DFT results

rhombohedral V2Te3 (R-3) by HISS (remark: not the ground state) => density of states within about 0.4 eV of the Fermi energy 0.296 states/eV per atom, near-E_F spin polarization 37.61 %, maximum spin magnetic moment on a single atom 2.720 Bohr magnetons
trigonal Mg3La3Au2In (P31m), Mg-site Al, substituted fraction x = 1/9 by r²SCAN => density of states within about 0.4 eV of the Fermi energy 0.675 states/eV per atom
monoclinic HfTi3Rh4Si4 (Pm) by r²SCAN => density of states within about 0.4 eV of the Fermi energy 0.666 states/eV per atom, modulus of rigidity (Hill average) 101.0 GPa, aggregate Young's modulus Y (VRH) 259.6 GPa, mixing enthalpy with respect to Pnma TiRhSi and Pnma HfRhSi 3.655 meV per atom, ν_VRH 0.285, speed of sound (longitudinal, polycrystalline) 6.490 km s⁻¹
orthorhombic Pt3Si by AM05 => density of states within about 0.4 eV of the Fermi energy 0.330 states/eV per atom
rhombohedral Ta4MoSSe9 (R3m), neutral antisite S on the Se sublattice (site 2 of 9), 45 atoms/cell by HSE12s => density of states within about 0.4 eV of the Fermi energy 0.461 states/eV per atom
triclinic Sc6P2S3O (P-1) by SOGGA11 => density of states within about 0.4 eV of the Fermi energy 0.409 states/eV per atom
orthorhombic Sc5AsSe4 (Immm) by r2SCAN+SOC => density of states within about 0.4 eV of the Fermi energy 0.552 states/eV per atom
triclinic Rh3Al2Pt22 (P1), large pair separation by HSE06 => density of states within about 0.4 eV of the Fermi energy 0.927 states/eV per atom